Calculated properties

the gas-phase reaction GaCl → Ga + Cl by PBE0-D3(BJ) → r(Ga-Cl), leaving ligand, reactant geometry 2.215 Å, total WMBO to the leaving ligand 1.07, relaxed force constant of the dissociating bond 175 N/m, net Bader charge on the leaving group in the reactant -0.66 e, D_e (frozen fragment geometries) 467 kJ mol⁻¹
gas-phase reaction GaCl(NH2)2 → Ga(NH2)2 + Cl by PBE0-D3(BJ) → r(Ga-Cl), leaving ligand, reactant geometry 2.136 Å, total WMBO to the leaving ligand 0.94, relaxed force constant of the dissociating bond 236 N/m, net Bader charge on the leaving group in the reactant -0.62 e, D_e (frozen fragment geometries) 453 kJ mol⁻¹
gas-phase reaction GaH2Cl → GaH2 + Cl by PBE0-D3(BJ) → r(Ga-Cl), leaving ligand, reactant geometry 2.142 Å, total WMBO to the leaving ligand 1.00, relaxed force constant of the dissociating bond 233 N/m, net Bader charge on the leaving group in the reactant -0.61 e, D_e (frozen fragment geometries) 455 kJ mol⁻¹